{"formula": "tetragonal AuIn5", "sg": "#123", "xc": "DFT-LDA", "density of states within about 0.2 eV of the Fermi energy [states/eV per atom]": 0.413}